DFT results

crystal, symmetry, method, result
Br₄EuRa, "C2/c, #15", r²SCAN+rVV10, abs(m_spin) on Eu (SOC) 6.88 μ_B; net spin moment μ_S from a spin-orbit calculation 6.98 μB per formula unit
FeLi₄O₁₂Te₂V, "P1, #1", r²SCAN+U, abs(m_spin) on Fe (SOC) 3.96 μ_B
Ac₂MnN₄, "P2₁/m, #11", r2SCAN, abs(m_spin) on Mn (SOC) 0.81 μ_B; net spin moment μ_S from a spin-orbit calculation 1.00 μB per formula unit
CsEuHgSe₃, "Cmcm, #63", r²SCAN+rVV10, abs(m_spin) on Eu (SOC) 6.42 μ_B